Formula & Space group & Case & Method & Remark & Result \\
\hline
Sb₃GaAs₄ & No. 160 & - & PBE & - & volume per atom 35.0 Å³/atom \\
MgCuO₂ & No. 187 & +2% biaxial strain in the (0001) plane & PBEsol+U & - & volume per atom 11.2 Å³/atom \\
Sn₃Ge₅C₂ & No. 44 & -3% biaxial strain in the (001) plane & revPBE+D3(BJ) & doubtful: the k-mesh, or the interpolation on it, may be too coarse & average DOS within approximately ±0.2 eV of the Fermi level 0.183 states/eV per atom \\
Mn9InGa2 & P-62m & +2% biaxial strain in the (0001) plane & SCAN & - & average DOS within approximately ±0.4 eV of the Fermi level 0.991 states/eV per atom; spin polarization near the Fermi level 24.57 %; largest on-site spin moment 3.196 Bohr magnetons \\
GaAl₅N₄As₂ & No. 156 & - & PBE & - & E_form -0.58 eV atom⁻¹ \\
CeH3O3 & P63/m & - & PBE & - & magnetic moment per atom 0.14 μB/atom \\
indium monotelluride (InTe) & - & 2D form, -2% biaxial strain in its plane & LDA & - & IP 5.53 eV \\
In₄S₃Se₃ & No. 155 & -1.2% biaxial strain in the (10-10) plane & PET-MAD-S 1.6 (machine-learned potential) & without LO-TO splitting & highest phonon wavenumber at q = 0 (without LO–TO splitting) 299 cm-1 \\
Cd5S4Se & Cm & - & PBEsol & - & mh* (harmonic average over directions) 0.249 m0 \\
NaAg4I5 & C2/m & - & PET-MAD-S 1.6 (machine-learned potential) & - & incompressibility 30 GPa \\
K₄ZnP₂ & No. 166 & +1% biaxial strain in the (0001) plane & r2SCAN & - & theoretical direct gap Eg,dir 1.268 eV \\
TaMoC2 & P4/mmm & on the lattice of TaNbC2 & PET-OMat-S (machine-learned potential) & - & Voigt–Reuss–Hill shear modulus 147.4 GPa; modulus of elasticity (Hill average) 371.7 GPa; C11 461.6 GPa; C12 188.3 GPa; C13 134.1 GPa; C33 497.0 GPa \\